Calculated properties

Formula & Space group & Case & Method & Result & observed \\
\hline
NbTiO4 & I-4m2, no. 119 & - & GGA-PBE & density 4.508 g/cm³; mean distance to the nearest neighbour 2.007 Å; lattice constant a 3.928 Å; lattice constant c 9.776 Å; shortest distance from Nb to another atom 2.006 Å & - \\
GaCuO2 & P3m1, no. 156 & ε_biax = +1% in the (0001) plane & PBE+D3(BJ) & computed band gap 0.00 eV & unstrained GaCuO2 (delafossite): optical gap 3.6 eV (direct absorption edge) \\
Rh8Fe2As3P2 & R-3m, no. 166 & - & GGA-PBE & energy of formation -0.44 eV/atom & - \\
Zn2Hg2S3Se & P3m1, no. 156 & - & DFT-LDA & shear modulus (Hill average) 21.85 GPa; Young's modulus (Hill average) 59.29 GPa; elastic constant C11 91.78 GPa; elastic constant C12 52.18 GPa; elastic constant C13 52.24 GPa; elastic constant C33 132.0 GPa & - \\